{"formula": "intermetallic Mn3Pd6Pb", "sg": "P4/mmm", "xc": "r2SCAN", "modulus of rigidity (G) [GPa]": 57, "Young's modulus of elasticity [GPa]": 150}
{"formula": "nickel boride NiB4", "sg": "R-3m", "xc": "r2SCAN", "modulus of rigidity (G) [GPa]": 172, "Young's modulus of elasticity [GPa]": 422}
{"formula": "BAsO3", "sg": "P213", "xc": "r2SCAN", "modulus of rigidity (G) [GPa]": 4, "Young's modulus of elasticity [GPa]": 11}
{"formula": "gold vanadium oxide AuVO3", "sg": "Cmcm", "xc": "r2SCAN", "modulus of rigidity (G) [GPa]": 11, "Young's modulus of elasticity [GPa]": 30}
{"formula": "ordered Na0.5Li1.5Mg3W5N10", "sg": "Pmm2", "xc": "r2SCAN", "modulus of rigidity (G) [GPa]": 152, "Young's modulus of elasticity [GPa]": 375}
{"formula": "silver beryllium aluminum telluride AgBeAlTe3", "sg": "Cm", "xc": "r2SCAN+rVV10", "modulus of rigidity (G) [GPa]": 23, "Young's modulus of elasticity [GPa]": 60}
{"formula": "NiCo3Te8", "sg": "P2/m", "xc": "r2SCAN", "modulus of rigidity (G) [GPa]": 40, "Young's modulus of elasticity [GPa]": 100}
{"formula": "Ni3Cu2Pb", "sg": "P4/nmm", "xc": "r2SCAN", "modulus of rigidity (G) [GPa]": 31, "Young's modulus of elasticity [GPa]": 83}
{"formula": "yttrium hafnium nitride Y2HfN3", "sg": "Immm", "xc": "r2SCAN", "modulus of rigidity (G) [GPa]": 152, "Young's modulus of elasticity [GPa]": 364}
{"formula": "CuAl3PN5", "sg": "C2221", "xc": "r2SCAN+rVV10", "modulus of rigidity (G) [GPa]": 125, "Young's modulus of elasticity [GPa]": 315}
{"formula": "lithium germanide Li3Ge", "sg": "R-3m", "xc": "r2SCAN", "modulus of rigidity (G) [GPa]": 31, "Young's modulus of elasticity [GPa]": 71}
{"formula": "magnesium palladium telluride MgPd3Te4", "sg": "P-3m1", "xc": "PBEsol", "modulus of rigidity (G) [GPa]": 19, "Young's modulus of elasticity [GPa]": 53}
{"formula": "sodium copper vanadium oxide Na2CuV2O8", "sg": "P21", "xc": "r2SCAN+U", "modulus of rigidity (G) [GPa]": 15, "Young's modulus of elasticity [GPa]": 39}
{"formula": "intermetallic ZrPt3", "sg": "P63/mmc", "xc": "r2SCAN", "modulus of rigidity (G) [GPa]": 108, "Young's modulus of elasticity [GPa]": 281}
{"formula": "ordered In0.5Al0.5N", "sg": "I-42d", "xc": "r2SCAN+rVV10", "modulus of rigidity (G) [GPa]": 88, "Young's modulus of elasticity [GPa]": 227}
{"formula": "Ta2FeOsAl2", "sg": "Cmcm", "xc": "r2SCAN", "modulus of rigidity (G) [GPa]": 112, "Young's modulus of elasticity [GPa]": 285}
{"formula": "silver manganese hafnium fluoride Ag8Mn7HfF48", "sg": "P-1", "xc": "r2SCAN+U", "modulus of rigidity (G) [GPa]": 16, "Young's modulus of elasticity [GPa]": 42}
{"formula": "Mg4As2Te", "sg": "P63/mmc", "xc": "r2SCAN", "modulus of rigidity (G) [GPa]": 26, "Young's modulus of elasticity [GPa]": 67}
{"formula": "defect chalcopyrite MnGa2Se4", "xc": "r2SCAN+rVV10", "modulus of rigidity (G) [GPa]": 22, "Young's modulus of elasticity [GPa]": 56}
{"formula": "intermetallic Na2LiPd2", "sg": "I4/mmm", "xc": "r2SCAN", "modulus of rigidity (G) [GPa]": 11, "Young's modulus of elasticity [GPa]": 28}
{"formula": "yttrium niobium vanadium oxide Y2NbVO8", "sg": "I-4", "xc": "r2SCAN", "modulus of rigidity (G) [GPa]": 43, "Young's modulus of elasticity [GPa]": 117}
{"formula": "molybdenum oxide MoO3", "sg": "R-3", "xc": "r2SCAN", "modulus of rigidity (G) [GPa]": 9, "Young's modulus of elasticity [GPa]": 26}
{"formula": "bismuth aluminum tungsten oxide BiAlWO6", "sg": "P31c", "xc": "r2SCAN", "modulus of rigidity (G) [GPa]": 60, "Young's modulus of elasticity [GPa]": 147}
{"formula": "Na7CaSi8O7N9", "sg": "P1", "xc": "r2SCAN+rVV10", "modulus of rigidity (G) [GPa]": 72, "Young's modulus of elasticity [GPa]": 179}